{"formula": "silver potassium carbonate", "sg": "Ibca, No. 73", "xc": "r²SCAN", "wavenumber of the most intense infrared band [cm⁻¹]": 1473, "IIR of the strongest band [km/mol]": 1383, "ΣI_IR [km/mol]": 3235, "highest infrared-active longitudinal optical mode frequency [cm⁻¹]": 1559}